Computed values

At the r2SCAN+U+rVV10 level, KNiCl3 in P63cm shows a largest altermagnetic splitting of 0.04 eV and a lead of the best altermagnetic order over the best other of 0.3 meV per magnetic atom.
According to r2SCAN+U, FeSbO4 in I41/a has a largest altermagnetic splitting of 0.30 eV, a mean altermagnetic splitting of 0.043 eV and a lead of the best altermagnetic order over the best other of 31.3 meV per magnetic atom.